Calculated properties

| Crystal | System | Functional | Remark | Result |
|---|---|---|---|---|
| polar o-phase ZrO2 with Ge replacing 12.5% of the cations plane by plane, in adjacent cation planes normal to its a axis | Zr28Ge4O64 simulation cell under stress-free conditions, homogeneous 180° switching with the roles of the ferroelectric and spacer layers reversed | r2SCAN+rVV10 | - | volume per cation site (at the transition state) 33.44 Å³; theoretical band gap (at the transition state) 4.0 eV |
| gadolinium-doped wurtzite GaN (8.33% of cation sites) | ε = +3% (biaxial), (0001) film, Ga44Gd4N48 SQS supercell, collective wurtzite-to-wurtzite inversion via the layered-hexagonal geometry | r2SCAN+rVV10 | 4f levels left out | volume per cation site (at the transition state) 23.16 Å³; c/a ratio (at the transition state) 1.446; theoretical band gap (at the transition state) 1.8 eV |
| polar orthorhombic (Pca21) Hf0.5Zr0.5O2 with Y on 12.5% of the cation sites and Ta on 12.5% of the cation sites | stress-free, one Hf12Zr12Y4Ta4O64 SQS, homogeneous ferroelectric reversal along the tetragonal-mediated path | r2SCAN+rVV10 | - | volume per cation site (at the transition state) 34.03 Å³; theoretical band gap (at the transition state) 4.3 eV |
| Y-doped polar orthorhombic Hf0.5Zr0.5O2 (Pca2₁) with Y on 6.25% of cation sites and charge-compensating vacancies on 1.56% of O sites | +1% biaxial strain relative to the polar phase's (111) plane, lowest-energy orientation for this phase, one Hf15Zr15Y2O63 SQS cell | r2SCAN+rVV10 | - | volume per cation site 34.25 Å³; mean in-plane stress (positive if tensile) 3.6 GPa |
| polar orthorhombic (Pca21) HfO2 | (101) film at +2% biaxial strain, lowest unconstrained path found for polarization reversal in 32 formula units | r2SCAN+rVV10 | - | volume per cation site (at the transition state) 33.92 Å³; theoretical band gap (at the transition state) 4.9 eV |
| Ba-doped polar orthorhombic HfO2 (Pca2₁) with Ba on 3.12% of cation sites and charge-compensating vacancies on 1.56% of O sites | (001) layer under equibiaxial strain of +1%, one Hf31BaO63 special quasi-random cell, domain-wall-free switching through Pbcm with oxygen displaced across the cation layers | r2SCAN+rVV10 | - | volume per cation site (at the transition state) 33.05 Å³; theoretical band gap (at the transition state) 3.9 eV |
| layered hexagonal (held flat) Al0.75Sc0.25N with In on 12.5% of the cation sites | stress-free, one quasi-random Al30Sc12In6N48 cell | r2SCAN+rVV10 | - | volume per cation site 22.42 Å³; c/a ratio 1.263 |
| monoclinic (P21/c) HfO2 with Ce on 6.25% of the cation sites | clamped to the polar phase's (111) plane at +2% biaxial strain, in its own lowest orientation, one quasi-random Hf30Ce2O64 cell | r2SCAN+rVV10 | - | volume per cation site 33.67 Å³; mean in-plane stress (positive if tensile) -2.1 GPa |
| boron-doped wurtzite Al0.67Sc0.33N (8.33% of cation sites) | (0001) film, ε_xx = ε_yy = 0%, single SQS cell (Al28Sc16B4N48) | r2SCAN+rVV10 | - | volume per cation site 22.43 Å³; c/a ratio 1.516; mean internal parameter u 0.4027; mean in-plane stress (positive if tensile) 0.0 GPa |
| zincblende Al0.75Sc0.25N with 4.17% In cation substitution | zero stress, one Al34Sc12In2N48 special quasirandom structure (SQS) | r2SCAN+rVV10 | - | volume per cation site 23.00 Å³ |
| tetragonal (P42/nmc) ZrO2 | clamped to the polar phase's (111) plane at 0% biaxial strain, in its own lowest orientation | r2SCAN+rVV10 | - | volume per cation site 33.65 Å³; mean in-plane stress (positive if tensile) 0.3 GPa |
| wurtzite ZnO doped with La (12.5% of cation sites), charge-compensated by cation vacancies (6.25% of cation sites) | zero stress, one Zn39La6O48 special quasirandom structure (SQS) | r2SCAN+rVV10 | - | volume per cation site 24.60 Å³; c/a ratio 1.601; mean internal parameter u 0.3790 |
| P21/c ZrO2 with 6.25% of the cations replaced by Ga, charge-balanced by O vacancies at 1.56% site concentration | +2% biaxial strain relative to the polar phase's (111) plane, lowest-energy orientation for this phase, one Zr30Ga2O63 SQS cell | r2SCAN+rVV10 | - | volume per cation site 33.74 Å³; mean in-plane stress (positive if tensile) -2.0 GPa |
| polar orthorhombic (Pca21) ZrO2 with Ce on 6.25% of the cation sites | (001) film with ε_xx = ε_yy = 0% in the film plane, one Zr30Ce2O64 SQS supercell, all polar units switched together via the tetragonal phase | r2SCAN+rVV10 | - | volume per cation site (at the transition state) 34.45 Å³; theoretical band gap (at the transition state) 2.6 eV |
| polar orthorhombic HfO2 (space group Pca2_1) with 3.12% of the cations replaced by La and 1.56% of the anions replaced by F | stress-free, one Hf31LaO63F SQS, homogeneous ferroelectric reversal along the tetragonal-mediated path | r2SCAN+rVV10 | the tetragonal structure is distorted | volume per cation site (at the transition state) 33.71 Å³; theoretical band gap (at the transition state) 5.1 eV |
| tetragonal (P42/nmc) Hf0.25Zr0.75O2 with uncompensated O vacancies on 4.69% of the O sites | zero stress, one Zr24Hf8O61 special quasirandom structure (SQS) | r2SCAN+rVV10 | - | volume per cation site 33.22 Å³ |
| B-doped polar orthorhombic HfO2 (Pca2₁) with B on 12.5% of cation sites and charge-compensating vacancies on 3.12% of O sites | stress-free, single Hf28B4O62 special quasirandom structure, collective polarization reversal through the Pbcm intermediate with oxygen crossing the cation planes | r2SCAN+rVV10 | - | volume per cation site (at the transition state) 32.65 Å³; theoretical band gap (at the transition state) 4.1 eV |
| polar orthorhombic (Pca21) ZrO2 with Y on 6.25% of the cation sites and Nb on 6.25% of the cation sites | (001) layer under equibiaxial strain of -2%, one Zr28Y2Nb2O64 special quasi-random cell, domain-wall-free switching through Pbcm with oxygen displaced across the cation layers | r2SCAN+rVV10 | - | volume per cation site (at the transition state) 32.82 Å³; theoretical band gap (at the transition state) 3.7 eV |
| zinc blende GaN with Y on 33.3% of the cation sites | stress-free, one quasi-random Ga32Y16N48 cell | r2SCAN+rVV10 | - | volume per cation site 26.56 Å³ |
| Ca-doped polar orthorhombic Hf0.5Zr0.5O2 (Pca2₁) with Ca on 3.12% of cation sites and charge-compensating vacancies on 1.56% of O sites | (001) film, ε_xx = ε_yy = -3%, single SQS cell (Zr16Hf15CaO63) | r2SCAN+rVV10 | - | volume per cation site 32.36 Å³; mean polar displacement of the anions from their fluorite sites 0.294 Å; mean in-plane stress (positive if tensile) -15.0 GPa |
| zincblende Ga0.75Sc0.25N with 8.33% B cation substitution | zero stress, one Ga32Sc12B4N48 special quasirandom structure (SQS) | r2SCAN+rVV10 | - | volume per cation site 23.25 Å³ |
| layered hexagonal AlN alloyed with Gd (16.7% of the cation sublattice), flat layers imposed | -2% biaxial strain relative to the wurtzite phase's (0001) plane, one Al40Gd8N48 SQS cell | r2SCAN+rVV10 | - | volume per cation site 22.64 Å³; c/a ratio 1.653; mean in-plane stress (positive if tensile) -20.3 GPa |
| t-phase HfO2 (P42/nmc) with 6.25% Gd (cation-site basis) and 1.56% compensating O vacancies (O-site basis) | -1% biaxial strain relative to the polar phase's (111) plane, lowest-energy orientation for this phase, one Hf30Gd2O63 SQS cell | r2SCAN+rVV10 | the tetragonal cell is distorted, and is tetragonal only on average | volume per cation site 33.38 Å³; mean in-plane stress (positive if tensile) -0.7 GPa |
| Sr-doped polar orthorhombic HfO2 (Pca2₁) with Sr on 6.25% of cation sites and charge-compensating vacancies on 3.12% of O sites | (001) film, ε_xx = ε_yy = +2%, single SQS cell (Hf30Sr2O62) | r2SCAN+rVV10 | - | volume per cation site 34.58 Å³; mean polar displacement of the anions from their fluorite sites 0.256 Å; mean in-plane stress (positive if tensile) 7.7 GPa |